crystal; case; method; remark; quadrupole coupling C_Q of ¹⁷O [MHz]
InGaZnO4 in the amorphous phase; "O atom (bonded to 1 In and 3 Zn; 3.11 Å from the defect) at interstitial H (charge -1; as a hydroxyl; nearest metals Zn at 2.5 Å, Ga at 2.6 Å, Ga at 2.6 Å, Zn at 2.7 Å and In at 3.0 Å)"; LAK on r2SCAN geometries; "such values missed their lab check; a learned potential made the glass; it may ionize in a larger cell; metals trap two of the electrons, and in HSE06 such forms are almost never as stable as charge +1; includes a lasting rearrangement of the glass"; 1.12